DFT results

Formula & Space group & Case & Method & Remark & Result \\
\hline
two-dimensional SnSe monolayer with the SnS-type lattice & - & ε_xx = ε_yy = +2%, non-polar configuration with a and b of the polar phase & DFT (r2SCAN) & not checked against measurements & E_tot w.r.t. the polar form 224.69 meV per 4-atom cell \\
H-terminated In₀.₅Ga₀.₅P(001)-(2×2) & - & reaction PH3(g) + H* → PH2* + H2(g) (exchange with a surface group; the molecule's H atom bonds to the surface group's H atom, and the rest of the molecule stays on the surface) at a surface P atom, one hydrogen bonded to each dimer, in-plane cell area 1.28 nm² & transition-state theory on rev-vdW-DF2//r2SCAN+rVV10 & not checked against measurements; one random arrangement of the alloy & log10 r (r in s⁻¹ per free site), from the gas phase at 1 Torr and 400 °C -6.3; log10 r (r in s⁻¹ per free site), from the gas phase at 1 Torr and 550 °C -4.6; log10 r (r in s⁻¹ per free site), from the gas phase at 1 Torr and 700 °C -3.5; log₁₀ of the first-order rate constant for reaction from the adsorbed state, in s⁻¹, at 400 °C 0.7; log₁₀ of the first-order rate constant for reaction from the adsorbed state, in s⁻¹, at 550 °C 2.7; log₁₀ of the first-order rate constant for reaction from the adsorbed state, in s⁻¹, at 700 °C 4.0 \\
pristine Pt(111) & - & one impact of a neutral 6.8 eV Xe atom, impact at 45° to the surface normal on a slab at 0 K, incoming line at perpendicular distances of 1.17 and 1.94 Å from two uppermost Pt atoms, depth positive below the highest host atom and negative above & r2SCAN molecular dynamics & one trajectory, not a mean & kinetic energy carried by the projectile 119.8 fs into the trajectory 2.84 eV; kinetic energy carried by the projectile 143.7 fs into the trajectory 3.04 eV; kinetic energy carried by the projectile 201.3 fs into the trajectory 3.75 eV; kinetic energy carried by the projectile 256.4 fs into the trajectory 3.78 eV; kinetic energy carried by the projectile 284.1 fs into the trajectory 3.74 eV; kinetic energy carried by the projectile 339.7 fs into the trajectory 3.69 eV \\
O interstitial in amorphous Ga-Zn-O (Ga:Zn = 1:1) & - & at a site where it rests at charge 0 as a peroxide ion, with O bonded to Ga at 1.94 Å, Zn at 2.05 Å, Zn at 2.06 Å, and O bonded to Zn at 1.95 Å, Zn at 2.33 Å, Zn at 2.41 Å & HSE06 (relaxed in HSE06) & a learned potential made the glass; not checked against measurements, and a related check on crystals missed; one site in one model & charge-state transition level (−/0) under the CBM 1.09 eV; charge-state transition level (2−/−) under the CBM 1.55 eV; charge-state transition level (2−/0) referenced to the VBM 1.28 eV; acceptor ionization energy (−/0) 1.51 eV; charge-state transition level (2−/−) referenced to the VBM 1.05 eV \\
monoclinic zirconium(IV) oxide & P2₁/c, No. 14 & carbon-for-zirconium substitution, neutral, off-site C, vacancy–interstitial-like, defect concentration 1×10²⁰ cm⁻³, directionally averaged & PBEsol (partly with r2SCAN force constants) + T-matrix and Boltzmann transport & the same calculation in r2SCAN missed its lab check; the host's anharmonic force constants fit less well than usual & reduction in lattice thermal conductivity at 300 K 24 %; excess thermal resistivity at 300 K 30 m K/kW \\
SiCl adlayer on the Si-terminated ZrSi₂(021) surface (c < a < b) & - & slab cell with a surface area of 0.92 nm² & optB88-vdW//rev-vdW-DF2 & not checked against measurements & mean formation energy per adsorbate at 1.1 per nm², referenced to SiH₄(g), HCl(g) and H₂(g) -1.60 eV; mean formation energy per adsorbate at 2.2 per nm², referenced to SiH₄(g), HCl(g) and H₂(g) -1.45 eV; mean formation energy per adsorbate at 3.3 per nm², referenced to SiH₄(g), HCl(g) and H₂(g) -1.45 eV; mean formation energy per adsorbate at 5.5 per nm², referenced to SiH₄(g), HCl(g) and H₂(g) -1.28 eV; mean formation energy per adsorbate at 6.6 per nm², referenced to SiH₄(g), HCl(g) and H₂(g) -1.24 eV; mean formation energy per adsorbate at 7.6 per nm², referenced to SiH₄(g), HCl(g) and H₂(g) -1.19 eV \\
hydroxylated α-Al₂O₃ (0001) facet with bridge-bonded OH at a surface concentration of 15.3/nm² & - & surface O atom (bonded to H and 2 Al, and to Ti of the adsorbate; donating 2 H bonds to O; level with the adsorbate-free surface's top heavy atom; one of 3 alike) beside intact adsorbed TiBr4, θ = 0.73 nm⁻² & PBEsol ΔSCF on r2SCAN+rVV10 geometries & its lab check passed, but had no case like this & O 1s XPS peak position on a binding-energy scale zeroed at the adsorbate-free surface's vacuum level and calibrated with one measured line 535.96 eV; O 1s binding energy shift relative to the substrate peak 1.62 eV \\
initially clean Ge(100)-p(2×2) with buckled dimers after adsorption of 7.8 Br atoms per nm² & - & 1.28 nm² slab cell & RPBE//r2SCAN+rVV10 & a rebuilt layer, which a real surface needn't reach; r2SCAN+rVV10 missed its lab check on level shifts & ΔV_vac relative to the unmodified surface, referenced to the bulk-like potential in the slab interior 1.12 eV \\
bare Ir(111) surface & - & O atom (bonded to C and Si; one of 2 alike) of intact adsorbed Si(OEt)4, θ = 0.98 nm⁻² & r2SCAN ΔSCF on r2SCAN+rVV10 geometries & its lab check passed, but had no case like this & oxygen 1s electron binding energy below the Fermi level after calibration against a single experimental peak 532.18 eV \\
Ru(CH2CHCHCH) adsorbed on Ru(0001) precovered with 11.8 O per nm² & - & 1.02 nm² cell & r2SCAN+rVV10//rev-vdW-DF2 & the same calculation in rev-vdW-DF2 missed its lab check on clean surfaces & formation energy w.r.t. Ru(s) + CH₄(g) + H₂(g) 5.96 eV \\
polar orthorhombic (Pca21) HfO2 with N on 3.12% of the anion sites and F on 3.12% of the anion sites & - & relaxed lattice, Hf₃₂O₆₀N₂F₂ simulation cell & hybrid DFT (HSE06) & not checked against measurements & theoretical bandgap energy (counting any defect levels) 5.69 eV \\
lithium- and silicon-codoped wurtzite GaN, with 4.17% and 8.33% of cation sites occupied, respectively & - & fully relaxed Ga₄₂Si₄Li₂N₄₈ supercell, one special quasi-random structure & r2SCAN+rVV10 & not checked against measurements & basal-plane static dielectric constant at fixed strain 9.58; static dielectric tensor component ε_33 at fixed strain 10.54 \\
gaseous hafnium tetrafluoride (HfF4) & - & Hf atom (bonded to 4 F), isolated gas-phase molecule & HSE06 ΔSCF on r2SCAN+rVV10 geometries & its lab check passed, but lacked some of these elements; its calibration, in a metal, may not carry over; less sure for a transition metal in a compound & hafnium 4f7/2 ionisation energy referred to the vacuum level and calibrated against one measured line 25.28 eV \\
tantalum disilicide & P6₂22, No. 180 & random substitution of tantalum by silicon, 3.2 defects per 100 lattice sites, i.e. 10% of the Ta sublattice & LDA on PBEsol geometries & many defects may have changed form on relaxing & N(E_F) 0.32 states/(eV atom) \\
a-In–Ga–Zn–O with cation ratio In:Ga:Zn = 2:1:3 & - & In atom (bonded to 5 O; 3.57 Å from the defect) at an O vacancy (charge 0; the missing O was bonded to 1 In, 2 Ga and 1 Zn; nearest metals Ga at 1.5 Å, In at 1.9 Å, Zn at 2.0 Å, Ga at 2.4 Å and In at 3.2 Å) & DFT (r2SCAN) & not checked against measurements; a learned potential made the glass; with the core hole its sign may differ & initial-state In 1s binding energy relative to the average for indium in the defect-free film 0.12 eV; initial-state In 1s core-level shift (CLS) from the same atom's binding energy in the pristine structure -0.04 eV \\
*SiF₂I₂ → *SiF₂I + *I on t-WSi₂(112) (tetragonal phase, Si-terminated) & - & - & r2SCAN+rVV10//rev-vdW-DF2 & not checked against measurements & ΔE_rxn (species adsorbed separately) -1.65 eV \\
Mo(110) surface under thermal ALD of Mo with Mo(C₆H₆)₂, O₃ and H₂ supplied in turn & - & doses: 10 Pa for 2 s then 100 Pa for 10 s then 100 Pa for 10 s, with 5 s purges & a mean-field microkinetic model on r2SCAN+rVV10//rev-vdW-DF2 (worse than guessing on published processes) & this model missed its lab check; the model has no sink for the precursor's carbon, so any that stays limits growth; saturation is unsure, as dense layers rebuild the surface; unlimited, CVD-like growth from an endless supply of gas, with solid MoC favoured & net Mo GPC at 300 °C 640 atoms/nm² \\
one Rh adatom on free-standing graphene with an isolated C vacancy at a biaxial tensile strain of 4% & - & - & HSE06+rVV10 on r2SCAN+rVV10 geometries & the same calculation in r2SCAN+rVV10 missed its lab check & E_bind at the most favourable binding site, free-atom reference, positive when bound 8.83 eV; energy at the top of the pass-through barrier, relative to the atom far from the sheet -6.71 eV; most favourable site energy, adatom on the perfect sheet taken as zero -7.15 eV; saddle-point energy for permeation through the sheet, relative to an adatom on the pristine sheet -5.03 eV \\
titanium disilicide & Fddd, No. 70 & freestanding 0.64-nm-thick (001)-oriented thin film, cell axes a, b, c in order of increasing length, atomic layers: 3, temperature: 300 K, transport direction: [100] & PBEsol on rescaled r2SCAN geometries & not checked against measurements & width-normalized ballistic conductance 5.11 G₀/nm; specific ballistic conductance G_b/A 0.622 ×10¹⁵ S/m²; per-area ballistic conductance ratio (G/A)/(G/A)_bulk 0.925; ratio of electrical conductivity to that of the bulk for a common constant relaxation time 0.483 \\
YNi₂Si₂ & I4/mmm, No. 139 & DFT-r2SCAN optimised crystal structure & HSE06 + Boltzmann transport with a constant mean free path & the same calculation in r2SCAN missed its lab check; the mean Hall coefficient's sign depends on the scattering that is assumed & ordinary low-field Hall coefficient R_H for B ∥ a at 295 K (negative for electrons) 0.460 ×10⁻¹⁰ m³/C; R_H (ordinary, B → 0, B ∥ c, T = 295 K, negative if electron-like) -1.04 ×10⁻¹⁰ m³/C; 295 K ordinary Hall coeff. (low field, avg. over directions, − for electrons, + for holes) -0.040 ×10⁻¹⁰ m³/C \\
amorphous SiO₂ bearing 4.1 silicon-bound CH₃ groups per square nanometer & - & surface C atom (bonded to 3 H, and to C of the adsorbate; 1.7 Å below the adsorbate-free surface's top heavy atom) beside reacted acetic acid (turned into C3H7O2 (with CH3 from the slab, on Si)), θ = 0.69 nm⁻² & r2SCAN ΔSCF on r2SCAN+rVV10 geometries & its lab check passed, but had no case like this; one small patch, and a learned potential made the glass; other products may be lower & C 1s XPS peak position on a binding-energy scale zeroed at the adsorbate-free surface's vacuum level and calibrated with one measured line 289.36 eV \\
hydroxylated tetragonal SrTiO3(001), SrO-ended, with 3.3 OH that bridge two Sr and 3.3 lattice OH per nm² & - & - & PBEsol ΔSCF on r2SCAN+rVV10 geometries & its lab check passed, but had no case like this; the real surface's full reconstruction is left out; the surface is metastable, as it has a lower form; its calibration, in a metal, may not carry over & E_B(Sr 3d5/2) (interior site ~5 Å deep, E_vac = 0, calibrated to one experimental line) 136.07 eV; E_B(Ti 2p3/2) (interior site ~5 Å deep, E_vac = 0, calibrated to one experimental line) 460.08 eV \\
Ta(NMe2)5 adsorbed on bare cubic TaN(100), distorted & - & non-dissociative adsorption, θ = 0.65 nm⁻² & rev-vdW-DF2 & partly dissociated, with a bond stretched by over 18%; the thin slab distorts; the surface is metastable, as it has a lower form & length of the shortest adsorbate-to-surface Ta-N bond 2.11 Å \\
strontium- and titanium-codoped wurtzite AlN, with 12.5% and 12.5% of cation sites occupied, respectively & - & stress-free, Al₃₆Sr₆Ti₆N₄₈ SQS supercell, one configuration, monodomain & DFT (LDA) & not checked against measurements & e33 1.44 C m⁻²; e31 -0.51 C m⁻²; e15 -0.37 C m⁻²; effective piezoelectric stress coefficient e31,f of a clamped film -1.11 C m⁻² \\